First-principles data

Calculations on the (100) surface plane of Ru<sub>3</sub>W in #139 (7.6 Å film) with MACE-MPA-0 (machine-learned potential) yield a surface energy of 2.8 J/m2.
Calculations on the (010) surface plane of Al<sub>4</sub>Cu<sub>5</sub>Co in #12 (4.0 Å film) with DFT-PBEsol yield a surface energy of 1.6 J/m2.
With DFT (r2SCAN), we obtain for ordered MgSn<sub>1.5</sub>Ge<sub>0.5</sub>O<sub>3</sub> in #8 a volume of 16 Å^3/atom.
With TM, we obtain for the (010) surface plane of Au<sub>2</sub>RbPSe<sub>4</sub> in #23 (12.0 Å film) (remark: doubtful: it includes the strain energy of another functional's geometry) a surface energy of 0.1 J/m2.